Computed values

Formula & Space group & Method & Mean C–neighbor distance (6 nearest neighbors) [Å] \\
\hline
Ta2W2C3N & Fmm2 & GGA-PBEsol & 2.214 \\